DFT results

## WNi6Zn (P4/mmm)
HSE06 hybrid DFT results
lowest optical phonon frequency at Γ (imaginary shown as negative): 129.1 1/cm

## Sr3CaAu4As4 (C2/m)
SevenNet-l3i5 (machine-learned potential) results
elastic Debye temperature θD: 190.3 K

## Cs2SrSn2S4 (C2/m)
TASK results
reciprocal of the direction-averaged inverse hole effective mass: 0.894 m_0

## InGa6P7 (Imm2), +2.4% (001) biaxial strain
DFT (PBEsol) results
lattice constant a: 3.979 Å
lattice parameter b: 27.90 Å
unit-cell edge length c: 5.376 Å
crystallographic density Dx: 4.173 g/cm^3
average nearest-neighbor distance: 2.385 Å
shortest Ga–neighbor distance in the first coordination shell: 2.367 Å

## Ba2LaSbO6 (Fm-3m)
DFT (PBEsol) results
crystallographic density Dx: 6.532 g/cm^3
average nearest-neighbor distance: 2.239 Å
lattice constant a: 8.626 Å
average distance from the La site to its 6 nearest neighbors: 2.319 Å

## GaGeSi6 (R3)
r2SCAN meta-GGA results
E_f: 0.21 eV atom⁻¹

## ordered TaGe0.5Si1.5 (P4/nmm), in the unit cell of W2GeSi3
WC results
density of states N(E) averaged over approximately EF ± 0.4 eV: 0.275 states/eV per atom

## LaSi3 (Pmmn)
HSE06 hybrid DFT results
computed energy band gap: 0.00 eV

## ordered Hg0.5Zn0.5Se0.75S0.25 (C2)
DFT (PBEsol) results
bulk modulus: 60 GPa

## PdIn2 (I4/mcm)
DFT-LDA results
E_f: -0.43 eV atom⁻¹

## tetradymite-type Bi2Te2Se (R-3m), +3% axial strain in the [1-100] direction
PET-OMat-S+D3(BJ) (machine-learned potential) results
lowest optical phonon frequency at Γ (imaginary shown as negative): 39.38 1/cm

## MoIr4Al5 (P4/mmm)
r2SCAN meta-GGA results
density of states N(E) averaged over approximately EF ± 0.2 eV: 0.414 states/eV per atom

## YCo2P2 (I4/mmm)
SevenNet-l3i5 (machine-learned potential) results
E_f: -1.06 eV atom⁻¹

## NaAgSe (Cmme)
PET-MAD-S 1.6+D3(BJ) (machine-learned potential) results
remark: doubtful: it relaxed to a cell whose proportions differ from the given one's by over 8%; without LO-TO splitting
highest optical phonon frequency at Γ: 245 1/cm

## Al4P3Sb (P3m1)
DFT (PBEsol) results
remark: without LO-TO splitting
highest optical phonon frequency at Γ: 446 1/cm

## LiAgGa2S4 (I-42m), +1.2% (001) biaxial strain
DFT-LDA results
cell volume per atom: 19.9 Å³ per atom

## Bi3GaO (Pm-3m)
DFT-LDA results
lowest optical phonon frequency at Γ (imaginary shown as negative): -40.00 1/cm

## Nb3Mo2 (Fmmm)
HSEsol results
computed energy band gap: 0.00 eV

## Na2YBiO4 (P2/m)
r2SCAN meta-GGA results
me*: 0.49 m_0

## Gd2BiO2 (I4/mmm), +1% uniaxial strain along [001]
r2SCAN meta-GGA results
remark: without LO-TO splitting
highest optical phonon frequency at Γ: 509 1/cm

## NbFe4Au (F-43m), in the unit cell of ZrFe4Au
HSE06 hybrid DFT results
density of states N(E) averaged over approximately EF ± 0.2 eV: 0.347 states/eV per atom
spin polarisation in the vicinity of the Fermi level: -0.80 %
largest atomic spin magnetic moment: 3.135 Bohr magnetons

## TiAuIn (F-43m)
WC results
computed energy band gap: 0.43 eV

## Ba2SrCaAu (P4/mmm)
r2SCAN meta-GGA results
room-temperature resistivity: 39.6 μΩ·cm

## Sc2InN3 (P-3m1), +1% axial strain along [0001] at fixed cross-section
r2SCAN meta-GGA results
average nearest-neighbor distance: 2.273 Å
shortest In–neighbor distance in the first coordination shell: 2.327 Å
longest In bond length in the first coordination shell: 2.327 Å

## Na2AuCl (Fm-3m)
PET-OMat-S (machine-learned potential) results
lowest optical phonon frequency at Γ (imaginary shown as negative): 68.68 1/cm

## Mo2PtCu (Pmm2)
r2SCAN meta-GGA results
remark: without LO-TO splitting
highest optical phonon frequency at Γ: 235 1/cm

## ordered In0.8Al0.2P0.2As0.8 (Imm2), +1% axial strain in the [100] direction
HSE06 hybrid DFT results
lattice constant a: 4.267 Å
lattice parameter b: 4.224 Å
unit-cell edge length c: 29.77 Å
crystallographic density Dx: 5.056 g/cm^3
average nearest-neighbor distance: 2.572 Å
shortest As–neighbor distance in the first coordination shell: 2.496 Å

## Pb5CdSe3Te3 (P3m1)
DFT (PBEsol) results
E_f: -0.43 eV atom⁻¹

## Ni3PtAu4 (R-3m)
EAM (force field) results
elastic Debye temperature θD: 218.7 K

## Ca3Ag2Ga (P4/mmm)
r2SCAN meta-GGA results
ρλ figure of merit for c-axis transport: 20.50 10⁻¹⁶ Ω m²

## Sn2Ge3Si3 (Cmm2)
HSE06 hybrid DFT results
remark: doubtful
computed energy band gap: 0.28 eV

## Y2IrCuC (P4/mmm)
DFT (PBEsol) results
C33: 478.1 GPa
C44: 38.98 GPa
Drude plasma energy ħω_p averaged over directions: 4.024 eV
unscreened plasma energy in the basal plane: 3.904 eV
Drude ħω_p (c-axis component): 4.252 eV
orientation-averaged ρλ product: 19.30 10⁻¹⁶ Ω m²